{"formula": "Ca2O5I", "sg": "C2", "xc": "RPA@r²SCAN", "energy of formation [eV/atom]": -1.81}
{"formula": "Mg6Se4TeS", "sg": "Cm", "xc": "PET-OMat-S (machine-learned potential)", "energy of formation [eV/atom]": -1.20}
{"formula": "Ni-Ag compound Ni5Ag", "sg": "P4/mmm", "xc": "r2SCAN", "energy of formation [eV/atom]": 0.14}
{"formula": "Ba-Au-Cu-Al compound Ba2AuCuAl6", "sg": "R-3m", "xc": "OFR2", "remark": "doubtful: it includes the strain energy of another functional's geometry", "energy of formation [eV/atom]": -0.28}
{"formula": "Y-Hf-Ga compound Y2HfGa5", "sg": "I4mm", "xc": "PET-OMat-S (machine-learned potential)", "energy of formation [eV/atom]": -0.52}
{"formula": "ZrIn2Al", "sg": "I-4m2", "xc": "LDA", "energy of formation [eV/atom]": -0.34}
{"formula": "TiRu2CN2", "sg": "P-3m1", "xc": "HSE06", "energy of formation [eV/atom]": -0.11}
{"formula": "CaMg2Se3", "sg": "Immm", "xc": "LDA", "remark": "doubtful: it includes the strain energy of another functional's geometry", "energy of formation [eV/atom]": -1.53}
{"formula": "niobium tungsten ruthenium silicide NbWRu6Si4", "sg": "I4/mmm", "xc": "MS0", "energy of formation [eV/atom]": -0.48}
{"formula": "magnesium tin selenide MgSnSe2", "sg": "R-3m", "xc": "MS-B86bl", "energy of formation [eV/atom]": -0.75}
{"formula": "Ba-Ni-Li-Ga compound BaNiLiGa", "sg": "R3m", "xc": "PBEsol", "energy of formation [eV/atom]": -0.23}
{"formula": "BaCdMgTe3", "sg": "Cmcm", "xc": "optB88-vdW", "remark": "doubtful: it includes the strain energy of another functional's geometry", "energy of formation [eV/atom]": -1.01}
{"formula": "Nb3TiC2N2", "sg": "Pmm2", "xc": "HSE06", "remark": "doubtful: it includes the strain energy of another functional's geometry", "energy of formation [eV/atom]": -1.03}
{"formula": "CsLiHfBr4Cl2", "sg": "C2", "xc": "AM05", "energy of formation [eV/atom]": -1.70}
{"formula": "TiIrBi", "sg": "F-43m", "xc": "r2SCAN", "energy of formation [eV/atom]": -0.58}
{"formula": "Li2AcGaSe3S", "sg": "Cm", "xc": "PET-OMat-S+D3(BJ) (machine-learned potential)", "energy of formation [eV/atom]": -1.37}
{"formula": "Ba-Cu-In compound BaCuIn3", "sg": "I-4m2", "xc": "PBEsol", "energy of formation [eV/atom]": -0.25}
{"formula": "Pb6S5", "sg": "C2/m", "xc": "mBEEF", "remark": "doubtful: it includes the strain energy of another functional's geometry", "energy of formation [eV/atom]": -0.40}
{"formula": "Ag4SSe", "sg": "P4mm", "xc": "LDA", "energy of formation [eV/atom]": 0.00}
{"formula": "CuAuCdSnTe4", "sg": "I-4", "xc": "r²SCAN+rVV10", "energy of formation [eV/atom]": -0.20}
{"formula": "La-Ni-Pd compound La2NiPd", "sg": "P4/mmm", "xc": "PBEsol", "energy of formation [eV/atom]": -0.44}
{"formula": "Ta-V-Rh compound TaV5Rh2", "sg": "P-4m2", "xc": "MACE-MPA-0 (machine-learned potential)", "energy of formation [eV/atom]": -0.30}
{"formula": "Y2SbSe", "sg": "P4/mmm", "xc": "LDA", "energy of formation [eV/atom]": -1.56}
{"formula": "Zr-Al compound ZrAl", "sg": "P4/mmm", "experimental value": "ZrAl (Cmcm): formation enthalpy = -85 kJ/mol", "xc": "PET-OMAD-S (machine-learned potential)", "energy of formation [eV/atom]": -0.47}
{"formula": "CdHgZn2Se4", "sg": "P-42m", "xc": "r²SCAN+D3(BJ)+SOC", "energy of formation [eV/atom]": -0.65}
{"formula": "Pb3STe2", "sg": "P-3m1", "xc": "PBEsol", "energy of formation [eV/atom]": -0.42}
{"formula": "Ti-Ir-Rh-Sn compound TiIrRhSn", "sg": "I-4m2", "xc": "PBEsol", "energy of formation [eV/atom]": -0.69}
{"formula": "Ru-Ni-Cu-Al compound RuNiCuAl3", "sg": "Amm2", "xc": "MACE-MPA-0 (machine-learned potential)", "energy of formation [eV/atom]": -0.38}
{"formula": "Na2SrGeCl6", "sg": "R3", "xc": "PBEsol", "energy of formation [eV/atom]": -1.74}
{"formula": "CsRbPdCuCl6", "sg": "I-4m2", "xc": "r2SCAN", "energy of formation [eV/atom]": -1.36}
{"formula": "CsRbO", "sg": "F-43m", "xc": "PBEsol", "energy of formation [eV/atom]": -0.99}
{"formula": "Ir-Rh-Ni compound IrRh5Ni3", "sg": "P31m", "xc": "PET-OMat-S (machine-learned potential)", "energy of formation [eV/atom]": 0.04}